Simulation summary

1. free-standing (100) slab of tetragonal (P42/nmc) HfO2 with 8 cation layers, indexed with a = 3.6 Å, b = 3.6 Å, c = 5.2 Å, 1 × (O → 2 F) per 37 Å² surface cell on each side: one-shot HSE06 on r2SCAN+rVV10 orbitals and geometries (remark: not checked against measurements) E(parent bulk) − E(monoclinic P21/c bulk) 155.5 meV per cation